Computed values

α-aluminum(III) oxide, point defect V_{Al}, charge -1, spin 1, about C1 symmetry, nucleus: Al with 6 O at 1.84 to 1.99 Å, 1.87 Å from the atom with the most spin, mean of 2 alike | r2SCAN on HSE06 geometries (remark: the isotropic part lacks core polarization) | isotropic ²⁷Al hyperfine coupling a: -9.50 MHz | axial ²⁷Al hyperfine coupling b (A∥ = a + 2b): 0.51 MHz
clean MgO(100) surface with an adsorbed Cu_5 cluster, most stable configuration found, no reaction with the surface | DFT-PBEsol (remark: the same calculation in r2SCAN+rVV10 missed its lab check) | binding energy per atom against isolated adatoms (positive if bound): 1.27 eV | energy to detach one atom as an isolated adatom: 1.70 eV | energy per atom relative to the bulk metal: 1.58 eV | binding energy per atom against free atoms (positive if bound): 2.50 eV | energy to split into adsorbed clusters of 3 and 2 atoms: 1.93 eV
alpha-platinum dibismuthide, r2SCAN-relaxed structure, a < b < c | PBEsol + Boltzmann transport with a constant mean free path (remark: the same calculation in r2SCAN missed its lab check; without dispersion, so weakly bound layers or chains may lie too far apart) | ordinary weak-field Hall coefficient at 295 K (negative if electron-like) (field along a): -0.280 ×10⁻¹⁰ m³/C | ordinary weak-field Hall coefficient at 295 K (negative if electron-like) (field along b): -6.87 ×10⁻¹⁰ m³/C | ordinary weak-field Hall coefficient at 295 K (negative if electron-like) (field along c): -5.78 ×10⁻¹⁰ m³/C | ordinary weak-field Hall coefficient at 295 K (negative if electron-like) (averaged over directions): -4.31 ×10⁻¹⁰ m³/C
Cu atom inserted into amorphous Ti37Al27C36, seeded in the largest open-volume sites and relaxed, site-averaged | DFT-r2SCAN (remark: not checked against measurements; a learned potential made the glass) | solution energy (against bulk Cu): -0.12 eV
a-InZnO (In:Zn = 1:2), Zn atom (bonded to 4 O; 3.97 Å from the defect) at an O vacancy holding two H (charge +2; as one H on metal and a hydroxyl; the missing O was bonded to 2 In and 2 Zn; nearest metals Zn at 1.9 Å, In at 2.0 Å, In at 2.3 Å, Zn at 3.0 Å and Zn at 3.5 Å) | LAK on r2SCAN geometries (remark: such values missed their lab check; a learned potential made the glass) | quadrupole coupling C_Q of ⁶⁷Zn: 16.3 MHz
BN [F-43m], O on N's site next to a vacancy of N, in its lowest form at each charge | DFT-HSE06 (remark: the pair may not be bound; not checked against measurements) | relaxation volume (charge +2, Fermi level at the valence band top): 0.0 Å³ | relaxation volume (charge +2, Fermi level at the conduction band bottom): 1.0 Å³ | slope of the formation energy with tensile biaxial strain in the (001) plane (charge +2, Fermi level at the valence band top, minimum over orientations): -7 meV/% | slope of the formation energy with tensile biaxial strain in the (001) plane (charge +2, Fermi level at the valence band top, maximum over orientations): 6 meV/% | slope of the formation energy with tensile strain under uniaxial stress along [110] (charge +2, Fermi level at the valence band top, minimum over orientations): -12 meV/% | slope of the formation energy with tensile strain under uniaxial stress along [110] (charge +2, Fermi level at the valence band top, maximum over orientations): 11 meV/%
a-SiO2-coated MoS2 monolayer, S atom (bonded to 3 Mo at 2.39 Å; 2.8 Å from the defect's centre; 1.5 Å into the monolayer MoS2 from the interface) at an O dangling bond (backed by one Si) (charge -1; 0.7 Å into the amorphous SiO2 from the interface) in a stack | PBEsol ΔSCF on HSE06+D3(BJ) geometries (remark: atoms' shifts narrowly missed their lab check; one small model of the interface) | core-level S 2p binding-energy shift (relative to the same atom without the defect): -0.61 eV | initial-state part of the S 2p shift (relative to the same atom without the defect): -0.57 eV | final-state (screening) part of the S 2p shift (relative to the same atom without the defect): -0.04 eV
native copper oxide modeled as Cu2O(100) with 5.6 bridging OH nm⁻², HfCl4 adsorbed on a full inhibitor layer of acetic acid (bound by AcOH + OH* → C2H3O2* + H2O; 5.6 per nm²), in-plane cell area 1.43 nm², pressure of the gas 10 Pa | transition-state theory on r2SCAN+rVV10 (remark: not checked against measurements; with estimated vibrations) | log10 of the equilibrium fractional coverage by the intact molecule, ignoring reactions (250 °C): 0.0
gaseous Zr(NMe2)2, name: bis(dimethylamido)zirconium | PBE0-D3(BJ)//ωB97X-D3(BJ) (remark: not checked against measurements) | anion vertical detachment energy: 0.38 eV
gaseous CuCp(thf), name: (cyclopentadienyl)(tetrahydrofuran)copper | B2GP-PLYP-D3(BJ)//ωB97X-D3(BJ) (remark: not checked against measurements; the ion is at best metastable) | anion vertical detachment energy (the anion is in loosely held pieces): 1.35 eV
wurtzite Al0.75Sc0.25N with Si on 12.5% of the cation sites and compensating vacancies on 4.17% of the cation sites, stress-free, one quasi-random Al28Sc12Si6N48 cell, lowest unconstrained path found for polarization reversal in 48 formula units | DFT-PBEsol (remark: not checked against measurements) | switching barrier: 62.7 meV per formula unit
aqueous half-reaction [Pd(OH)2(H2O)4]²⁺ + 2 H⁺ + 2 e⁻ ⇌ [Pd(H2O)4]²⁺ + 2 H2O | DLPNO-CCSD(T)/CBS//B3LYP-D4 plus ωB97M-V/SMD solvation with no outer waters (remark: the same calculation in ωB97M-V/SMD missed its lab check; the method's mean absolute error on like measurements is 0.29 V) | standard reduction potential vs SHE: 1.80 V
hydrogenated amorphous silicon carbonitride (SiCN:H) with 39% H (modelled as Si36N22C28H54), one Ne atom, at one cell's bottleneck, centred 1.96 Å from the nearest atom of the undisturbed glass, closest contact Ne to H 2.19 Å | PBE0-D3(BJ) on r2SCAN+rVV10 geometries (remark: not checked against measurements; the glass is a bond-switching model) | barrier to permeation (highest point of the easiest path through the glass, relative to the free gas): 0.16 eV | barrier to diffusion (highest point of the easiest path through the glass, relative to the lowest site): 0.23 eV
gaseous CdH2, name: cadmium dihydride | binary-encounter-Bethe (BEB) theory on Hartree-Fock orbitals with an ωB97M-V threshold (remark: not checked against measurements) | total electron-impact ionization cross section at 12 eV: 0.267 Å² | total electron-impact ionization cross section at 15 eV: 1.08 Å² | total electron-impact ionization cross section at 20 eV: 2.11 Å² | total electron-impact ionization cross section at 30 eV: 3.67 Å² | total electron-impact ionization cross section at 50 eV: 4.86 Å² | total electron-impact ionization cross section at 70 eV: 5.10 Å²
bare Mo(110), reaction Mo(C6H6)2 → C12H11Mo* + H* (by C-H scission) at a full inhibitor layer of bis(dimethylamino)dimethylsilane (bound by SiMe2(NMe2)2 → SiC6H17N2* + ½ H2; 2.0 per nm²), 1.54 nm² cell | r2SCAN+rVV10 (remark: not checked against measurements; an unconfirmed saddle; the inhibitors move aside, over an unknown barrier) | activation barrier (from the adsorbed state): 1.89 eV
tetra-auricupride (CuAu) | RPBE + Boltzmann transport (remark: the same calculation in r2SCAN missed its lab check; the lattice has imaginary phonons at 295 K in one or more functionals) | phonon-limited resistivity at 295 K (along a): 3.29 μΩ cm | phonon-limited resistivity at 295 K (along c): 3.56 μΩ cm | phonon-limited resistivity at 295 K (averaged over directions): 3.38 μΩ cm